monoclinic BiCuTe<sub>2</sub> in No. 10 / r²SCAN+rVV10 / volume per atom: 29.4 A^3/atom